lone strontium adatom on suspended monolayer 1H-WS2 with one W vacancy and its entire first S coordination shell of six atoms also vacant | RPBE on r2SCAN+rVV10 geometries (remark: the same calculation in r2SCAN+rVV10 missed its lab check; the empty opening is metastable) | binding energy (at its deepest site, against the free atom, positive if bound): 4.73 eV | energy relative to the free atom (at the transition state for passing through): -3.78 eV | energy relative to an adatom on the pristine sheet (at its deepest site): -4.50 eV | energy relative to an adatom on the pristine sheet (at the transition state for passing through): -3.55 eV
reaction Ni(dmap)2* → Ni(dmap)* + dmap* on Ni/Si-terminated NiSi(111) precovered with 2.6 H per nm², 1.54 nm² cell, dmap: 1-dimethylamino-2-propoxide | optB88-vdW//rev-vdW-DF2 (remark: the same calculation in rev-vdW-DF2 missed its lab check on clean surfaces' barriers) | activation barrier from the adsorbed reactant: 0.29 eV | energy of the transition state relative to the gas-phase reactant: -3.85 eV